Crystal  Symmetry  System  Functional  Remark  Result
α-SnO  P4/nmm  vanadium (V, which isn't a vacancy) on Sn's site  r2SCAN+rVV10 with HSE06 band edges  this method missed its lab check  most positive stable charge state 1 e; minimum stable charge state 0.00 e
amorphous mixed oxide of indium, gallium and zinc in the atomic proportions 2:1:2  -  In atom (neighbours O at 2.05, 2.13, 2.20 and 2.23 Å; nearest metal Zn at 2.82 Å; 2.13 Å from the defect) with the most spin in its sphere at an O vacancy holding one H (charge 0; as H on metal; the missing O was bonded to 2 In and 1 Zn; nearest metals Zn at 1.8 Å, In at 2.1 Å, In at 2.4 Å, Zn at 2.9 Å and Ga at 3.6 Å)  r²SCAN  not checked against measurements; a learned potential made the glass; this method's Ga and In couplings were 30 to 70% too small in two measured radicals; the isotropic part lacks core polarization; this form is never the stable one in HSE06  ¹¹⁵In Fermi contact hyperfine coupling 2939 MHz; principal ¹¹⁵In hyperfine coupling constant of least magnitude 2848 MHz; ¹¹⁵In HFCC (intermediate-magnitude principal component) 2852 MHz; ¹¹⁵In hyperfine interaction along the principal axis of strongest coupling 3117 MHz
gas-phase reaction GaCl2(OtBu) → GaCl2(OH) + Me2C=CH2  -  -  ωB97M(2)//PBE0-D3(BJ)  not checked against measurements  reaction enthalpy at 298 K 65.0 kJ mol⁻¹
glassy phosphosilicate network of composition Si32P4O74 with 0.125 P atoms per Si  -  one CH4 molecule  transition-state theory on r2SCAN+rVV10  not checked against measurements; the glass is a bond-switching model; uncertain by an order of magnitude or more; a real film may be far more permeable; in some cells the gas only turns or shifts at the saddle, or counted from a lower form of the glass, or one of the path's saddles is unconfirmed, so the barrier may be too low  base-10 logarithm of the dilute-gas permeability P in mol/(m s Pa) at 25 °C, median across 5 cells -37.8; base-10 logarithm of the dilute-gas permeability P in mol/(m s Pa) at 200 °C, median across 5 cells -29.6; base-10 logarithm of the dilute-gas permeability P in mol/(m s Pa) at 400 °C, median across 5 cells -25.3; base-10 logarithm of the dilute-gas permeability P in mol/(m s Pa) at 900 °C, median across 5 cells -20.9